When PdAu6In2 (space group C2/m) is calculated with SevenNet-l3i5 (machine-learned potential), the volume per atom is 19 Å^3/atom.
We ran AM05 on Co2WGe3 (space group P-4m2) and found that its DOS within ~0.2 eV of E_F is 0.213 states/eV per atom.
We ran HSE06+D3 on Nb2O5 (space group P-1) (4 GPa) and found that its longest O bond length in the first coordination shell is 2.082 Å and its volume strain ε_V is -8.717 %.
We ran r²SCAN on Ba2SnBi5 (space group I4mm) and found that its volume per atom is 35 Å^3/atom.
We ran MS-PBEl on LuSbO4 (space group I4_1/amd) and found that its electron band mass is 0.34 m0.
We ran PET-MAD-S 1.6 (machine-learned potential) on Au4AgSn (space group C2/m) and found that its enthalpy of formation is 0.0 eV per atom.
When NbAg (space group P4/mmm) is calculated with LAK, the calculated E_g is 0.0 eV.
When Ba2Mn2Rh2As3P (space group C2) (3 GPa) is calculated with PBEsol+DMFT, the largest lasting magnetic moment of any d shell in the paramagnetic regime is 1.147 μB, the maximum equal-time d-shell moment is 2.324 μB and the quasiparticle mass enhancement is 1.979.
We ran PBEsol on Gd2Pd6In (space group P-3m1) (+1.5% [0001] uniaxial strain) and found that its spin polarization P close to the Fermi level is -3.73 %, its highest spin magnetic moment among all atomic sites is 6.973 μB, its total energy per atom referenced to zero strain is 1.088 meV/atom and its axial stress under uniaxial loading (tensile positive) is 1.206 GPa.
We ran OFR2 on Mg7MnO8 (space group P4/mmm) and found that its net spin moment is 0.3 μ_B/atom.
We ran PBEsol+DMFT on Co2Pt2Ni3 (space group R-3m) (-2.4% [1-100] uniaxial strain) and found that its largest lasting magnetic moment of any d shell in the paramagnetic regime is 1.410 μB, its maximum equal-time d-shell moment is 1.835 μB and its quasiparticle mass enhancement is 3.099.
We ran PET-OMat-S (machine-learned potential) on Sc2Y2GaN5 (space group R-3m) and found that its C44 is 77.45 GPa, its polycrystalline Poisson's ratio ν (Hill average) is 0.308, its longitudinal sound speed in the polycrystalline material is 7.093 km/s, its v_t (polycrystal) is 3.736 km/s and its Debye temperature from elastic wave velocities is 536.8 K.
We ran HSE06 on FePt2Mn (space group Pmmm) (remark: not the ground state; doubtful: it relaxed to a cell whose proportions differ from the given one's by over 8%) and found that its volume per atom is 15 Å^3/atom.
We ran HISS on Pt4AuNi5 (space group P4/mmm) (ferromagnetic) and found that its calculated E_g is 0.0 eV.
When Pt10CuNi (space group P2/m) is calculated with PBEsol, the enthalpy of formation is 0.0 eV per atom.
When LaAgIn5 (space group P4/mmm) is calculated with SevenNet-0 (machine-learned potential), the volume per atom is 26 Å^3/atom.
When InAl3S4 (space group P6_3mc) (+3% equibiaxial strain in (0001), other strain components zero) is calculated with N12-SX, the calculated E_g is 2.2 eV.
We ran PBE+U on Na2CrF6 (space group P-3) and found that its enthalpy of formation is -2.9 eV per atom.
We ran SevenNet-0 (machine-learned potential) on Sc2ZrNiCu2Ga3 (space group Ima2) and found that its v_t (polycrystal) is 1.676 km/s and its Debye temperature from elastic wave velocities is 223.3 K.
We ran PET-OMat-S (machine-learned potential) on CaNi2Pd2Pb6 (space group Amm2) and found that its polycrystalline shear modulus in the Voigt-Reuss-Hill approximation is 17.24 GPa, its VRH Young's modulus is 47.38 GPa, its polycrystalline Poisson's ratio ν (Hill average) is 0.374, its longitudinal sound speed in the polycrystalline material is 2.863 km/s, its v_t (polycrystal) is 1.285 km/s and its Debye temperature from elastic wave velocities is 151.0 K.
We ran PBEsol on Cu7Pb (space group I4/mmm) and found that its enthalpy of formation is 0.1 eV per atom.
When HfPd7 (space group Fm-3m) is calculated with HSEsol, the calculated E_g is 0.0 eV.
We ran HSE12s on NiCu5 (space group P2/m) and found that its calculated E_g is 0.0 eV.
We ran SCAN+rVV10 on ScVTa2O8 (space group P2) (biaxially strained by -3% in the (001) plane) and found that its highest spin magnetic moment among all atomic sites is 1.814 μB.